Simulation summary

At the DFT-r2SCAN level, Sr$_{4}$Cr$_{5}$O$_{9}$ in Cmmm, no. 65 shows a largest atomic moment of 2.76 μB, a magnetisation of 0.00 T and a lead of parallel spins over the best other order of -321 meV per magnetic atom.

At the DFT-r2SCAN level, Eu$_{2}$ZrNb$_{2}$O$_{10}$ in C2/c, no. 15 (remark: the magnetic order is undecided) shows a largest atomic moment of 5.95 μB, a magnetisation of 0.00 T and a lead of parallel spins over the best other order of 0.0 meV per magnetic atom.

At the DFT-r2SCAN level, Mn$_{2}$MoGa in I4/mmm, no. 139 shows a largest atomic moment of 3.51 μB, a magnetisation of 0.00 T, a size of the spin polarisation at Fermi level of 0.0 % and a lead of parallel spins over the best other order of -30.6 meV per magnetic atom.

According to DFT-r2SCAN, GdAuZn2 in Fm-3m has a largest atomic moment of 7.10 μB, a magnetisation of 0.00 T, a size of the spin polarisation at Fermi level of 0.0 % and a lead of parallel spins over the best other order of -19 meV per magnetic atom.